compound & method & remark & result \\
\hline
surface reaction CH$_{3}$CH(CH$_{3}$)C(CH$_{3}$)CH$_{3}$_ads → CH$_{3}$C(CH$_{3}$)C(CH$_{3}$)CH$_{3}$_ads + H_ads on single-crystal Ru(10$\bar{1}$5) & rev-vdW-DF2 & this method missed its lab check & reaction barrier measured from the adsorbed reactant 0.04 eV \\
the reaction CH4* → CH3* + H* on Mo(321) & rev-vdW-DF2 & this method missed its lab check & reaction barrier measured from the adsorbed reactant 0.53 eV; TS energy vs. gas-phase reactant 0.30 eV \\